DFT results

IrCo2Al, (110) film, about 7 Å thick, with Ag for the outermost Al; PBEsol; computed band gap E$_{g}$: 0.00 eV
Mg$_{2}$Cd$_{2}$Se$_{3}$Te(11$\bar{2}$0) (space group R3m, no. 160), 8.7 Å thick film; HSE06; computed E$_{g}$ (direct): 2.542 eV
RhCo$_{2}$Pt(100) (space group I$\bar{4}$m2, no. 119), 3.7 Å thick film; r2SCAN+rVV10; density of states N(E) averaged over approximately E$_{F}$ ± 0.2 eV: 0.710 states/eV per atom; degree of spin polarisation around E$_{F}$: -49.53 %; maximum site-projected spin moment: 2.217 μB
HfPtNi$_{4}$ (space group F$\bar{4}$3m, no. 216), Mn on the Ni site (MnNi), on 1 of 16 sublattice sites; PBEsol+SOC; density of states N(E) averaged over approximately E$_{F}$ ± 0.4 eV: 1.026 states/eV per atom; total spin magnetic moment of the cell: 3.524 μB; maximum site-projected spin moment: 2.795 μB; largest absolute orbital contribution to an atom's magnetic moment: 0.018 μB
Ag$_{2}$In, thin (101)-oriented layer, ~8 Å thick ({610} of the parent cubic lattice), outermost In replaced by Bi; HSE06; density of states N(E) averaged over approximately E$_{F}$ ± 0.2 eV: 0.308 states/eV per atom
Sc$_{4}$Rh$_{2}$Ga (space group R$\bar{3}$m, no. 166), Al on the Ga site (AlGa), on 1 of 4 sublattice sites; PBEsol; ΔE$_{sub}$: 0.38 eV
Hf2NiSi2 (space group P4/mbm); MACE-MPA-0 (machine-learned potential); bulk modulus: 150 GPa
Nb$_{5}$Pd$_{4}$As$_{4}$(110) (space group I4/m, no. 87), 7.4 Å thick film; r2SCAN; nearest-neighbor distance averaged over all atoms: 2.499 Å; slab thickness between the outermost nuclei: 6.805 Å; closest atom–atom distance: 2.378 Å
Ba$_{2}$Cu$_{3}$O$_{5}$(100) (space group Cmmm, no. 65), 5.9 Å thick film; optPBE-vdW; computed band gap E$_{g}$: 0.00 eV
Mg2CuNiGe2, (010) film, about 12 Å thick ({001} on the underlying tetragonal axes), with In for the outermost Mg; HSEsol; E$_{vac}$ − E$_{F}$: 4.44 eV
zirconium titanate(100) (space group P$\bar{4}$2$_{1}$m, no. 113), 9.4 Å thick film; PBEsol; nearest-neighbor distance averaged over all atoms: 1.892 Å; slab thickness between the outermost nuclei: 9.130 Å; closest atom–atom distance: 1.813 Å
MgYAu2Zn2 (space group P-3m1); HSE06; density of states N(E) averaged over approximately E$_{F}$ ± 0.2 eV: 0.380 states/eV per atom
YGa$_{6}$AlN$_{8}$ (space group P$\bar{4}$2m, no. 111); HSE06; a-axis lattice constant: 4.579 Å; lattice parameter c: 9.146 Å
AgCuF6 (space group R-3), (11-20) surface, 5.2 Å film; HSE06 (remark: doubtful: it includes the strain energy of another functional's geometry); surface energy σ: 0.38 J/m²
Zr$_{4}$TiNbN$_{6}$ (space group P3m1, no. 156), O on the N site (ON) (site 2 of 6), on 1 of 24 sublattice sites; MACE-MPA-0 (machine-learned potential); ΔE$_{sub}$: -1.59 eV
HfZrAs2S2 (space group Imm2); PBEsol; Debye temperature Θ$_{D}$ from the average sound velocity: 400.5 K
CaScPt$_{2}$Ga$_{2}$ (space group P$\bar{3}$m1, no. 164), Mg on the Sc site (MgSc), on 1 of 6 sublattice sites; HSE06; density of states N(E) averaged over approximately E$_{F}$ ± 0.4 eV: 0.441 states/eV per atom
Ag$_{2}$CdGeS$_{4}$ (space group Pna2$_{1}$, no. 33), Sn on the Ge site (SnGe), on 1 of 4 sublattice sites; r2SCAN; ΔE$_{sub}$: -0.05 eV
Ir3Ge (space group I4/mcm), (101) surface, 4.4 Å film; PBEsol; E$_{vac}$ − E$_{F}$: 5.05 eV
Y$_{3}$Sc$_{3}$IrTe$_{2}$ (space group P31m, no. 157), neutral interstitial N ($\mathrm{N_{i}}$), 27-atom supercell; r2SCAN+SOC; density of states N(E) averaged over approximately E$_{F}$ ± 0.4 eV: 0.752 states/eV per atom
HfPt8 (space group I4/mmm), (100) surface, 16.8 Å film; vdW-DF2; density of states N(E) averaged over approximately E$_{F}$ ± 0.2 eV: 1.039 states/eV per atom
Ti$_{8}$PdSi$_{2}$Sb$_{4}$ (space group C2, no. 5), neutral interstitial O ($\mathrm{O_{i}}$), 30-atom supercell; HISS; density of states N(E) averaged over approximately E$_{F}$ ± 0.4 eV: 0.464 states/eV per atom
Pt$_{4}$TiSi$_{3}$ (space group Cmm2, no. 35); r2SCAN (remark: doubtful: the cells may differ in a second way, such as a distortion that only some of them made, so their differences needn't come from the stated change); a-axis lattice constant: 6.719 Å; lattice constant b: 6.953 Å; average distance between Pt and its 12 nearest neighbours: 2.838 Å
AgMnTiS4 (space group Imma); HSE12 (remark: doubtful: it relaxed to a cell whose proportions differ from the given one's by over 8%); density of states N(E) averaged over approximately E$_{F}$ ± 0.4 eV: 0.033 states/eV per atom; maximum site-projected spin moment: 4.071 μB
YPd6Sb4 (space group P-6m2), neutral Sb vacancy (6-fold site), 33-atom cell; r2SCAN; mean outward NN displacement Δr around the defect: -0.228 Å; maximum host-atom displacement: 0.936 Å
antiferroelectric potassium cyanide(001), 21.1 Å thick film; MVS; ionization energy: 6.70 eV
RbTlI2 (space group R3m), (11-20) surface, 9.8 Å film; TASK; ionization energy: 5.44 eV
L12 FePd$_{3}$, Ru on the Fe site (RuFe), on 1 of 8 sublattice sites; HSE06 (remark: doubtful: it includes the strain energy of another functional's geometry); ΔE$_{sub}$: 1.31 eV
Hf$_{2}$ZrTaFe$_{8}$ (space group P3m1, no. 156), neutral Fe-on-Hf antisite (FeHf) (next to 12 Fe, 3 Hf and 1 Zr), 36-atom supercell; r2SCAN; density of states N(E) averaged over approximately E$_{F}$ ± 0.4 eV: 0.577 states/eV per atom; degree of spin polarisation around E$_{F}$: 5.32 %; total spin magnetic moment of the cell: 50.32 μB; maximum site-projected spin moment: 3.104 μB
BaPbZr$_{2}$O$_{6}$ (space group R3, no. 146); r2SCAN+rVV10; directional harmonic mean hole mass ⟨1/m$_{h}$*⟩⁻¹: 1.345 mₑ
Mg$_{3}$Y$_{3}$PtPd$_{2}$ (space group P31m, no. 157), Zn on the Mg site (ZnMg), on 1 of 9 sublattice sites; HISS; density of states N(E) averaged over approximately E$_{F}$ ± 0.4 eV: 0.564 states/eV per atom
HfTi$_{3}$Pd$_{2}$(110) (space group P4mm, no. 99), 4.4 Å thick film; r2SCAN; E$_{vac}$ − E$_{F}$: 4.12 eV